First-principles data

Within PET-OMat-S (machine-learned potential), ordered InP0.75Sb0.25 (R3m, no. 160) is found to have an elastic constant C44 of 11.29 GPa, a Poisson's ratio (Hill average) of 0.331, a Vickers hardness (empirical estimate) of 2.860 GPa, a longitudinal speed of sound in a polycrystal of 3.923 km/s, a transverse speed of sound in a polycrystal of 1.974 km/s and an elastic Debye temperature of 215.0 K. Within PET-OMAD-S (machine-learned potential), RuPt2Ag (P4/mmm, no. 123) is found to have an elastic constant C44 of 87.47 GPa, a Poisson's ratio (Hill average) of 0.309, a longitudinal speed of sound in a polycrystal of 4.496 km/s, a transverse speed of sound in a polycrystal of 2.365 km/s and an elastic Debye temperature of 319.6 K. Within PET-OMAD-S (machine-learned potential), Ti3Pt2Ga (P4/mmm, no. 123) is found to have an elastic constant C44 of 99.41 GPa, a Poisson's ratio (Hill average) of 0.291, a longitudinal speed of sound in a polycrystal of 4.787 km/s, a transverse speed of sound in a polycrystal of 2.600 km/s and an elastic Debye temperature of 350.2 K. Within PET-OMat-S (machine-learned potential), ordered Zn0.5Cd0.25Hg0.25Se (I-42m, no. 121) is found to have an elastic constant C44 of 27.91 GPa, a highest zone-centre vibration of the computed cell of 192.6 cm⁻¹, a Poisson's ratio (Hill average) of 0.319, a longitudinal speed of sound in a polycrystal of 3.591 km/s, a transverse speed of sound in a polycrystal of 1.852 km/s and an elastic Debye temperature of 206.3 K.